DFT results

PBE+U gives rhombohedral Ni3Ga2VO8 in R-3m, no. 166 a maximum site-projected spin moment of 1.770 μB.